crystal, case, functional, remark, passivation reaction energy (negative if exothermic) exchanging atoms with black P and Ge (Fermi level at mid-gap of Ge) [eV]
Ge dangling bond (backed by three O) with P in place of the Ge near the interface of GeO2 on Ge(001), 3.6 Å into the a-GeO2 from interface 2, DFT-HSE06, one site in one model; a nearby site is lower; a lower state of another sort isn't counted; not checked against measurements, -1.65